Calculated properties

At the r2SCAN+rVV10 level, the PH₃/NiAl(110) adsorption system with a bare substrate (coverage 1.08 × 10¹⁴ cm⁻², molecular state) shows a d_min(P_ads-Ni_surf) of 2.15 angstrom and a largest adsorption-induced change in P-H bond length of -0.005 angstrom.